Task: estimate the rev-vdW-DF2 result for an ordered monolayer of the aminosilane C16H34F3NSi (O-H* + R-SiMe2(NMe2) → O-SiMe2R* + HNMe2, R = 12,12,12-trifluorododecyl) on α-cristobalite SiO$_{2}$(101) (4.9 single silanols/nm²) (Γ = 2.45 molecules nm⁻², 2/cell) (remark: this kind of calculation missed its lab check).
Answer: monolayer thickness (from the uncoated surface's top atom to the molecules', not counting H) 10.4 Å

Task: estimate the HSE06 + Boltzmann transport with a constant mean free path result for Ir2Si in Pnma (r2SCAN structure, axes b < a < c) (remark: not checked against measurements).
Answer: transverse orbital magnetoresistance Δρ/ρ (averaged over three axes, with field times mean free path at 100 T nm) 1.4 %, transverse orbital magnetoresistance Δρ/ρ (averaged over three axes, with field times mean free path at 1000 T nm) 36 %, longitudinal orbital magnetoresistance Δρ/ρ (averaged over three axes, with field times mean free path at 100 T nm) 0.76 % and longitudinal orbital magnetoresistance Δρ/ρ (averaged over three axes, with field times mean free path at 1000 T nm) 21 %

Task: estimate the r2SCAN-D4//PBE0-D3(BJ) result for the gas-phase reaction Mg(iPr-amd)2 + NH3 → Mg(NH2)(iPr-amd) + HiPr-amd (iPr-amd: N,N'-diisopropylacetamidinato) (remark: not checked against measurements; the saddle lies below the separated products; the reactants first form a complex; the barrier from the reactants' complex may be much higher).
Answer: activation enthalpy at 298 K (one step, from separated reactants) -21.6 kJ/mol

Q: What does transition-state theory on rev-vdW-DF2//r2SCAN+rVV10 give for the reaction O-H* + GaEt3 → O-GaEt2* + C2H6 (first ligand exchange) on hydroxylated bixbyite In2O3(111), with 3.4 bridging OH per nm² (1.78 nm² cell) (remark: r2SCAN+rVV10 missed its lab check on barriers)?
A: The log10 of the rate constant of crossing the barrier in s⁻¹ (from the adsorbed state, 100 °C) is 2.8, the log10 of the rate constant of crossing the barrier in s⁻¹ (from the adsorbed state, 200 °C) is 4.8, the log10 of the rate constant of crossing the barrier in s⁻¹ (from the adsorbed state, 300 °C) is 6.2 and the log10 of the rate constant of crossing the barrier in s⁻¹ (from the adsorbed state, 400 °C) is 7.1.

Task: estimate the HSE06-D3(BJ)//r2SCAN+rVV10 result for the reaction H* + H* → H2(g) (recombinative desorption) with one atom from each of two neighbouring top atoms that aren't dimerised (GeH-H and GeH-H) on H-covered Si(001)-2×1 (2.36 nm² cell) (remark: not checked against measurements).
Answer: reaction energy (to the separated products) -0.05 eV, reaction energy (to the adsorbed products, before desorption) -0.09 eV and desorption energy of the gaseous product 0.04 eV

Task: estimate the DFT-r2SCAN result for O$_{\mathrm{i}}$ in monoclinic ZrO$_{2}$ in P2$_{1}$/c (charge +2, C1 symmetry, local vibrational mode: the only one) (remark: its lab check passed, but had no case like this; may lie within the host's longitudinal optical band).
Answer: harmonic wavenumber 840 cm-1 and harmonic wavenumber (¹⁸O in place of ¹⁶O at the defect's O) 817 cm-1

Q: What does RPBE give for Ir (fcc) sigma-9 (114)[1$\bar{1}$0] symmetric tilt boundary containing Si (1 solute atom per 1.25 nm²) (remark: the same calculation in r2SCAN missed its lab check)?
A: The segregation energy from a substitutional site in bulk Ir (negative if bound) (most stable site) is -0.87 eV.

Q: What does HSE06+D3(BJ) give for an S vacancy near the a-HfO$_{2}$/monolayer-WS$_{2}$ interface (1.5 Å inside the 1L-WS$_{2}$ from interface 2, site with 3 bonds to W) (remark: one site in one model; this method missed its lab check)?
A: The transition level above valence band of monolayer WS2 (0/-1) is 1.53 eV, the transition level below conduction band of monolayer WS2 (0/-1) is 0.54 eV, the transition level above valence band of amorphous HfO2 (0/-1) is 2.88 eV and the transition level below conduction band of amorphous HfO2 (0/-1) is 2.67 eV.

Task: estimate the RPBE//rev-vdW-DF2 result for cyclo[CCCHCHCH] adsorbed on Ni/Si-terminated NiSi(111) precovered with 13.0 Si per nm² (surface cell area 1.16 nm²) (remark: the same calculation in rev-vdW-DF2 missed its lab check on clean surfaces).
Answer: formation energy (against CH4(g) and H2(g)) 6.84 eV

Task: estimate the optB88-vdW//rev-vdW-DF2 result for an adlayer of Cp on Al/Rh-terminated RhAl(110) (1.77 nm² cell) (remark: not checked against measurements).
Answer: mean formation energy per adsorbate (0.6 per nm², against CH4(g) and H2(g)) 4.99 eV, mean formation energy per adsorbate (1.1 per nm², against CH4(g) and H2(g)) 4.99 eV, mean formation energy per adsorbate (1.7 per nm², against CH4(g) and H2(g)) 5.01 eV, mean formation energy per adsorbate (2.3 per nm², against CH4(g) and H2(g)) 5.02 eV, mean formation energy per adsorbate (2.8 per nm², against CH4(g) and H2(g)) 5.15 eV and mean formation energy per adsorbate (3.4 per nm², against CH4(g) and H2(g)) 5.23 eV

Q: What does DFT-PBEsol give for wurtzite GaN with Sc on 41.7% of the cation sites ((0001) film at 0% biaxial strain, one quasi-random Ga28Sc20N48 cell, uniform polarization reversal through the layered hexagonal structure) (remark: not checked against measurements)?
A: The switching barrier is 240.2 meV per formula unit and the energy of the reversed state relative to the start, with the dopants left in place is -1.3 meV per formula unit.

Q: What does DFT-HSE06 give for Li$_{\mathrm{Zn}}$ in InGaZnO$_{4}$ in P2/m (Ga and Zn ordered in rows, charge 0, spin 1/2, about C1 symmetry, nucleus: Li with 4 O at 1.95 to 2.03 Å, part of the defect, 2.03 Å from the atom with the most spin)?
A: The isotropic ⁷Li hyperfine coupling a is -2.91 MHz, the axial ⁷Li hyperfine coupling b (A∥ = a + 2b) is 2.53 MHz, the quadrupole coupling eQVzz/h of ⁷Li is -0.13 MHz, the net spin on the atom (in its Voronoi cell) is -0.005 electrons and the net p spin on the atom (in its PAW sphere) is -0.001 electrons.

Q: What does HSE06-D3(BJ)//r2SCAN+rVV10 give for the reaction MoCl5 → MoCl4* + Cl* at a full inhibitor layer of methanesulfonic acid (bound by MeSO3H + OH* → CH3SO3* + H2O; 3.6 per nm²) on amorphous Al$_{2}$O$_{3}$ with 7.2 OH/nm² (1.11 nm² supercell) (remark: not checked against measurements; a surface atom is drawn up, over an unknown barrier; one patch of a glass that a learned potential made; the slab has a lower form)?
A: The reaction energy (from the separated reactants to the adsorbed products) is -0.36 eV.

Task: estimate the PBEsol on HSE06 geometries result for the model's 4 Zn atoms bonded to five O in the amorphous InGaZnO4 in a stack of amorphous Al2O3 on amorphous InGaZnO4 (remark: atoms' shifts narrowly missed their lab check; one small model of the interface).
Answer: mean initial-state Zn 2p binding-energy shift (relative to the mean line inside the amorphous InGaZnO4) -0.09 eV, lowest initial-state Zn 2p binding-energy shift (relative to the mean line inside the amorphous InGaZnO4) -0.41 eV and highest initial-state Zn 2p binding-energy shift (relative to the mean line inside the amorphous InGaZnO4) 0.15 eV

Q: What does transition-state theory on HSE06-D3(BJ)//r2SCAN+rVV10 give for the reaction C4H10O3P* + H2 → BuPO3H2 + H* at a full inhibitor layer of butylphosphonic acid (bound by BuPO3H2 + OH* → PC4H10O3* + H2O; 5.6 per nm²) on Cu$_{2}$O(100) with 5.6 bridging OH/nm² (model of native copper oxide) (surface cell area 1.43 nm², p = 10 Pa) (remark: r2SCAN+rVV10 missed its lab check on layers' densities and losses; a higher saddle may lie on the way; a lower path may exist)?
A: The log10 of the net rate per site in s⁻¹, ignoring competing reactions (150 °C) is -16.3, the log10 of the net rate per site in s⁻¹, ignoring competing reactions (250 °C) is -12.6, the log10 of the net rate per site in s⁻¹, ignoring competing reactions (350 °C) is -10.1 and the log10 of the net rate per site in s⁻¹, ignoring competing reactions (450 °C) is -8.3.

Q: What does DFT-r2SCAN give for Pca2_1 HfO$_{2}$ with 12.5 cat.% Y clustered on adjacent cation sites and compensating V_O on 3.12% of O sites (no applied stress or strain, modeled with a Hf$_{28}$Y$_{4}$O$_{62}$ cell) (remark: not checked against measurements)?
A: The lattice constant a is 5.251 Å, the lattice constant b is 5.075 Å and the lattice constant c is 5.119 Å.